1. PdPt5Cu2 intermetallic (space group I4/mmm): EAM (force field) minimum optical phonon frequency ω_min at the Γ point (imaginary modes negative) 68.62 cm-1
2. Hf2Ta3Pt intermetallic (space group R-3m): DFT-PBEsol minimum optical phonon frequency ω_min at the Γ point (imaginary modes negative) 80.63 cm-1
3. Ni2Al intermetallic (space group Cmc2_1): DFT-PBEsol minimum optical phonon frequency ω_min at the Γ point (imaginary modes negative) 83.07 cm-1
4. AuPt2Zn (space group P4/mmm): PET-OMat-S (machine-learned potential) minimum optical phonon frequency ω_min at the Γ point (imaginary modes negative) 81.91 cm-1
5. copper niobium oxide (CuNbO3) (space group C2/m), (001)-plane biaxial strain: +0.8%: DFT-PBEsol minimum optical phonon frequency ω_min at the Γ point (imaginary modes negative) 35.70 cm-1
6. Hf3NbBi2P2 (space group P3m1), on the lattice of Hf3ZrBi2P2: PET-OMAD-S (machine-learned potential) minimum optical phonon frequency ω_min at the Γ point (imaginary modes negative) 64.46 cm-1
7. vanadium telluride (V3Te4) (space group P6_3/m): DFT-HSE06 minimum optical phonon frequency ω_min at the Γ point (imaginary modes negative) 49.54 cm-1
8. Co2LiSn intermetallic (space group Fm-3m): PET-OMat-S (machine-learned potential) minimum optical phonon frequency ω_min at the Γ point (imaginary modes negative) 177.3 cm-1